First-principles data

## rhombohedral YNiAl$_{4}$Ge$_{2}$ [R$\bar{3}$m]
r²SCAN results
minimum swap energy ΔE$_{swap}$ over pairs of unlike atoms: 1.86 eV

## monoclinic HfSe$_{2}$I$_{2}$ [C2/m]
HSE06 results
magnetic moment: 0.00 μB/atom

## orthorhombic BaPd$_{2}$Zn$_{2}$(111) surface [Fddd]
RPBE results
remark: on (111), next to Ba, Pd and Zn
RPBE activation energy for O$_{2}$* dissociation: 0.312 eV
final-state energy E$_{FS}$ for O$_{2}$ dissociation (adjacent fragments, RPBE): -4.65 eV
RPBE transition-state energy for O$_{2}$ dissociation: -2.08 eV

## monoclinic dititanium trisulfide (Ti$_{2}$S$_{3}$) [C2/m]
r²SCAN results
mean atomic volume: 17.5 Å^3/atom

## cubic CaCu$_{3}$Ir$_{4}$O$_{12}$ [Im$\bar{3}$]
r²SCAN results
remark: the magnetic order is undecided
largest local moment: 0.42 μB
volume magnetization μ$_{0M}$: 0.05 T
spin polarization ratio at the Fermi energy (absolute value): 74 %
energy advantage of parallel spin alignment over the best alternative arrangement: -2 meV per magnetic atom

## beta-zirconium(IV) molybdate(110) surface
r²SCAN results
ionisation energy: 9.21 eV

## X2-lutetium monosilicate [C2/c]
r²SCAN (on a learned potential's structures, which DFT didn't relax again where its forces were small, with any size correction from that potential's own relaxations) results
diffusion barrier of interstitial copper along the most favourable path: 0.968 eV

## Rb2Zn3GeP4 [C222]
r²SCAN results
mean atomic volume: 23.0 Å^3/atom

## monoclinic Sn$_{3}$WO$_{6}$ [C2/c], neutral oxygen vacancy defect (Vac$_\text{O}$), at the O-rich extreme
r²SCAN results
formation energy: 4.28 eV

## orthorhombic Ba$_{2}$Ge$_{2}$Te$_{5}$ [Pna2$_{1}$]
HSE06 results
calculated band gap: 1.35 eV

## Ag3Au4 [Immm]
r²SCAN results
magnetic moment: 0.00 μB/atom

## LiBiS2 [I41/amd]
r²SCAN+rVV10 results
E$_{f}$: -0.85 eV atom⁻¹

## MnPdTe4 [C2/m]
r²SCAN+rVV10 results
mean atomic volume: 25.4 Å^3/atom

## Ga(IO3)3 [P63], (11-20) surface
r²SCAN results
remark: perhaps lowered by a distortion
γ$_{surf}$: 0.48 J m⁻²

## orthorhombic YHgCd$_{2}$(010) surface [Cmcm]
r²SCAN results
γ$_{surf}$: 0.73 J m⁻²

## monoclinic Nb$_{2}$VC$_{2}$ [C2/c]
r²SCAN results
magnetic moment: 0.00 μB/atom